First-principles data

C in #227, N-Ge pair (NC–GeC), charge 0, spin 1/2, about Cs symmetry, nucleus: C with 4 C at 1.54 to 1.55 Å, 2.52 Å from the atom with the most spin, mean of 2 alike / DFT-HSE06 / ¹³C isotropic hyperfine parameter a_iso: 12.1 MHz / ¹³C anisotropic hyperfine parameter b (A∥ = a + 2b): 1.23 MHz / integrated spin magnetization in the atom's Voronoi volume: 0.009 electrons / Ns↑ − Ns↓ in the atom's PAW sphere: 0.002 electrons / l = 1 component of the spin population in the atom's PAW sphere: 0.005 electrons
amorphous indium-gallium oxide (1:2 In:Ga), Ga atom (bonded to 4 O; 3.08 Å from the defect) at an O vacancy holding one H (charge -1; as H on metal; the missing O was bonded to 1 In and 2 Ga; nearest metals Ga at 1.6 Å, In at 1.7 Å, Ga at 2.1 Å, Ga at 3.2 Å and Ga at 3.8 Å) / DFT-r2SCAN (remark: such values missed their lab check; a learned potential made the glass; metals trap two of the electrons, and in HSE06 such forms are almost never as stable as charge +1) / C_Q(⁷¹Ga): 18.6 MHz / EFG asymmetry parameter η: 0.86
NH2 on Rh(211) with 2.8 preadsorbed CH2CHCH2 per nm², 1.07 nm² surface supercell / rev-vdW-DF2 / shortest N-Rh distance (adsorbate N, surface Rh): 2.07 Å / d_N–H of the adsorbed species: 1.02 Å
hydroxylated (0001)-oriented α-Al2O3 slab with 5.1 singly coordinated and 5.1 bridging OH groups per nm², O atom (bonded to H and C, and to Al of the surface; donating an H bond to O) of intact adsorbed MeOH, surface coverage 0.73 nm⁻² / HSE06 ΔSCF on r²SCAN+rVV10 geometries (remark: not checked against measurements; a bond of the surface opens) / shift in oxygen 1s binding energy from that of oxygen bonded to hydrogen and carbon in methanol vapour: 1.08 eV
TaC in #225, under uniaxial tension along [111], all other stress components relaxed / RPBE (remark: not checked against measurements; in r2SCAN an instability sets in before the peak) / critical engineering strain εc at peak tensile stress: 32.5 %
the aqueous cleavage of the W-O bond of WO2(OH)-OWO2OH (a cluster model of WO3) by F⁻, no further explicit waters, etchant at 1 mol/L, a path on which the metal first binds the new group / ωB97M-V/SMD//B3LYP-D4 (remark: this method missed its lab check; includes the metal's uptake of water; the metal may hold too few waters; with so few waters the separated reactants lie too high, so the etchant seems too reactive; forms with a further bridge, which can be much lower, were left out) / electronic energy change on forming the reactant complex from the isolated reactants: -116.2 kJ mol⁻¹ / electronic energy change from the isolated reactants to the first TS (tungsten–fluorine bond formation and hydrogen transfer): -105.9 kJ mol⁻¹ / relative electronic energy of the intermediate with the bond uncleaved and a new ligand other than water at the metal center (separated reactants = 0): -152.8 kJ mol⁻¹ / electronic energy of TS2 (W-O bond cleavage and H transfer) relative to the separated reactants: -105.5 kJ mol⁻¹ / ΔE_elec of the product complex vs. separated reactants: -122.8 kJ mol⁻¹
β-Si3N4(0001) with 6.0 × 10^14 cm⁻² OH and 6.0 × 10^14 cm⁻² NH, etch step (*N)2(*NH)SiF + HF(g) + NH3(g) → (*N)2SiF2···*NH2 + NH3(g) (HF adding across the Si-N back bond (to *NH), with NH3 as the proton's relay), surface unit cell of 1.50 nm² / rev-vdW-DF2//r²SCAN+rVV10 (remark: not checked against measurements; the surface is metastable, as it has a lower form) / E_rxn, isolated reactants to isolated products: 0.30 eV / final-state energy before desorption, relative to the separated reactants: -0.58 eV / desorption energy of the product molecule: 0.88 eV
N at the Σ3 (110) twist grain boundary in bcc W, one solute atom per 0.85 nm² / DFT-PBEsol (remark: only its sign in r2SCAN was checked against measurements) / change in ideal work of separation per segregant atom, Rice-Wang thermodynamic model, segregant remaining at its as-fractured site (negative if embrittling): -1.56 eV
dissociation of AlH(CH3)2* into Al(CH3)2* and H* on the Al-terminated Al3Ti(110) surface precovered with 17.1 Al atoms/nm², 1.4 nm² surface supercell / harmonic transition-state theory on r²SCAN+rVV10//rev-vdW-DF2 (remark: the same calculation in rev-vdW-DF2 missed its lab check on clean surfaces' barriers) / log10(k1/s⁻¹), forward step, T = 200 °C: 8.1 / log10(k1/s⁻¹), forward step, T = 300 °C: 8.8 / log10(k1/s⁻¹), forward step, T = 400 °C: 9.4 / log10 of the reverse rate coefficient in s⁻¹ per surface site at 300 °C, for unit coverages of the reacting species: 9.8 / log10 of the fraction of gas-phase collisions with the surface that lead to reaction at 300 °C: 0.0
aqueous-phase Hf–O bond scission in the cluster model Hf(OH)3–OY(OH)2(H2O) of doped or mixed HfO2, etchant H2O2 with its O–O bond unbroken, 3 additional explicit H₂O, etchant at 1 mol L⁻¹, path starting with binding of the new group at the metal center / PBE0-D3(BJ)/SMD//B3LYP-D4 (remark: this method missed its lab check; the metal has fewer neighbors than in many solids, so may react far more easily than its film; the metal may hold too few waters; ωB97M-V's barriers on metals are below measured ones; forms with a further bridge, which can be much lower, were left out) / effective activation Gibbs energy at 25 °C (maximum rise above the lowest preceding minimum, reactants included): 60.7 kJ mol⁻¹ / log₁₀(k_TST/s⁻¹) per bond (25 °C, [etchant] = 1 M): 2.2
w-AlN, Si-Ge pair (SiAl–GeAl), charge 0, atom: Ge with 3 N at 2.00 to 2.02 Å, part of the defect / DFT-r2SCAN / net Bader charge on Ge in the ground state: 1.00 e
A-La2O3, Y-N pair (YLa–NO), charge 0, spin 1/2, on the O site with 6 La at a mean 2.73 Å, about Cs symmetry, nucleus: N with 1 Y at 2.69 Å, 5 La at 2.71 to 2.87 Å and 2 O at 3.05 Å, part of the defect and with the most spin / r²SCAN on HSE06 geometries / ¹⁴N quadrupole coupling constant e²qQ/h: 6.07 MHz / integrated spin magnetization in the atom's Voronoi volume: 0.883 electrons
amorphous indium-gallium oxide (3:1 In:Ga), 54 In atoms, defect-free, melt-quenched sample 6 / DFT-r2SCAN (remark: such values missed their lab check, which had only other elements; a learned potential made the glass) / mean absolute ¹¹⁵In quadrupolar coupling constant C_Q over all sites: 203 MHz / average absolute ¹¹⁵In NQCC (C_Q) across the 25 sites bonded to 5 O atoms: 236 MHz / average absolute ¹¹⁵In NQCC (C_Q) across the 27 sites bonded to 6 O atoms: 167 MHz
loss of one H atom from adsorbed N2H4 to the Mo(110) surface, leaving NH2NH* and H*, at a N(CH3)2 precoverage of 2.7 per nm², 1.12 nm² surface supercell / optB88-vdW//rev-vdW-DF2 (remark: not checked against measurements) / reaction energy with each species adsorbed separately: -1.45 eV
wurtzite GaN in #186, Zn-Fe pair (ZnGa–FeGa), charge -1, spin 5/2, about Cs symmetry, nucleus: Ga with 4 N at 1.91 to 1.96 Å, 3.19 Å from the atom with the most spin, mean of 2 alike / PBEsol on HSE06 geometries (remark: the isotropic part lacks core polarization) / ⁶⁹Ga isotropic hyperfine coupling: 9.26 MHz / Ga-69 dipolar hyperfine constant A_dip (A∥ = A_iso + 2A_dip): 1.07 MHz
gaseous AlMe2(SMe), name: (methanethiolato)dimethylaluminium / binary-encounter-Bethe (BEB) theory on G0W0 levels//ωB97X-D3(BJ) (remark: not checked against measurements) / electron-impact total ionization cross section (TICS) at 10 eV: 0.171 Å² / electron-impact total ionization cross section (TICS) at 12 eV: 1.15 Å² / electron-impact total ionization cross section (TICS) at 15 eV: 3.21 Å² / electron-impact total ionization cross section (TICS) at 20 eV: 7.44 Å² / electron-impact total ionization cross section (TICS) at 30 eV: 13.0 Å² / electron-impact total ionization cross section (TICS) at 50 eV: 16.7 Å²
N-on-O substitution at the (101) wall between head-to-tail 90° domains in tetragonal PbTiO3, defect at (0, 0.5, 0.5) in the nonpolar prototype cell, charge -1, areal density on the wall of 1 per 89 Å² / PBEsol on r²SCAN+rVV10 geometries (remark: not checked against measurements; the periodic cell distorts the wall's potential step; uncorrected for its images' field, which can attract the wall; a lower bound) / maximum cumulative energy rise as the domain wall passes the defect, easier direction: 0.149 eV / Ea for domain-wall motion past the defect (overall, hard direction): 0.218 eV
trigonal YOF, Pt at the Y position (PtY) / DFT-r2SCAN / dNN(Pt–O) at q = -1: 1.98 Å / Δr(Pt) from the lattice site, q = -1: 1.13 Å / dNN(Pt–O) at q = -3: 2.02 Å / Δr(Pt) from the lattice site, q = -3: 1.15 Å
peracetic acid oxidation of the Si–C bond of the low-k organosilicate model cluster Si(OSiH3)(OH)2–CH3 in water, 3 extra explicit H2O, [etchant] = 1 M, multistep oxidation pathway / ωB97M-V/C-PCM//B3LYP-D4 (remark: this method missed its lab check; probably too high, as this functional overestimates saddles with a long O-O bond) / Gibbs energy of the second transition state relative to the separated reactants (C-O forms, Si-C breaks, O-O breaks and 3 H transfers, 25 °C): 168.9 kJ/mol
ZnS in #216, (111)[11-2] shear loading, all other σij = 0 / DFT-r2SCAN / interatomic distance of the most elongated Zn-S neighbor pair at 17.5% applied shear strain: 2.358 Å / interatomic distance of the most elongated Zn-S neighbor pair at 21% applied shear strain: 2.365 Å / interatomic distance of the most elongated Zn-S neighbor pair at 24.5% applied shear strain: 2.372 Å / interatomic distance of the most elongated Zn-S neighbor pair at 28% applied shear strain: 2.380 Å / interatomic distance of the most elongated Zn-S neighbor pair at 31.5% applied shear strain: 2.388 Å / interatomic distance of the most elongated Zn-S neighbor pair at 35% applied shear strain: 2.398 Å
H_i near the HfO2/GaN(0001) interface, 0.1 Å into the GaN from interface 2, the N face, (000-1), of GaN against HfO2, bonded to 1 N at charge +1, bonded to 3 Hf at charge -1, Fermi level at the VBM of GaN, against H2 molecules / HISS (remark: one site in one model; the H stays a proton, with its electrons on the stack's own atoms; not checked against measurements) / formation energy for a defect charge of 0: 1.12 eV
zinc blende GaAs, vacancy-Zn pair (VAs–ZnGa), spin-polarized, total moment 0 μB at charge state 0 and 1 μB at charge state -1, not the lowest-energy structure but a metastable one at charge state 0 / HSE06 + one-dimensional multiphonon theory (remark: one charge is never the lowest (negative U); one vibration describes it poorly; such values missed their lab check badly, and real capture can be far faster) / electron capture cross-section σn at 300 K via direct multiphonon emission, defect charge q = 0 before capture: 9e-16 cm² / electron capture cross-section σn at 150 K via direct multiphonon emission, defect charge q = 0 before capture: 6e-16 cm² / electron capture cross-section σn at 450 K via direct multiphonon emission, defect charge q = 0 before capture: 8.8e-16 cm² / Cn (300 K, direct multiphonon capture, defect charge q = 0 before capture): 4.3e-08 cm³/s / Ea of the electron capture cross section around 300 K, defect initially in charge state 0: 0.00 eV
amorphous InGaZnO4 with 6.9 OH per nm², reaction OH* + EtOH → OEt* + H2O (surface group's replacement), 1.16 nm² cell / r²SCAN+rVV10 (remark: one patch of a glass that a learned potential made) / saddle-point distance R(H···O) of the bond formed in the reaction: 1.02 Å / saddle-point distance R(Ga···O) of the bond formed in the reaction: 1.97 Å / saddle-point distance R(O···H) of the bond broken in the reaction: 1.63 Å / saddle-point distance R(Ga···O) of the bond broken in the reaction: 1.91 Å
tetragonal (P42/nmc) phase of Hf0.5Zr0.5O2 with cation-site Y on 6.25% of cation sites and anion-site H on 3.12% of anion sites, 0 GPa, Hf15Zr15Y2O62H2 quasirandom supercell, single configuration / r²SCAN+rVV10 / cell volume normalized per cation site: 33.45 Å^3